- hydroxylated monoclinic HfO2(-111) slab with a terminal OH density of 2.3 nm⁻² and a bridging OH density of 2.3 nm⁻², bis(ethylcyclopentadienyl)ruthenium adsorbed on a full inhibitor layer of (dimethylamino)trimethylsilane (bound by SiMe3(NMe2) + H* → SiC3H9* + C2H7N; 3.1 per nm²), less one molecule per cell,, 1.31 nm² cell: r2SCAN+rVV10 (remark: the reference layer relaxed to a lower form) shortest distance from the molecule's Ru to the surface's H 2.83 Å, height of the precursor Ru atom above the topmost heavy atom of the undisturbed layer 0.1 Å, q_Bader of the adsorbed molecule 0.02 e